First-principles data

Crystal, System, Functional, "Local magnetic moment on the Ni atom in charge state +1, within its PAW sphere [μB]", "Local magnetic moment on the Ni atom in charge state -1, within its PAW sphere [μB]", "Local magnetic moment on the Ni atom in charge state -2, within its PAW sphere [μB]"
polar orthorhombic ZrO₂, nickel on the zirconium site (Ni(Zr)), DFT-r2SCAN, 0.02, 0.93, 1.67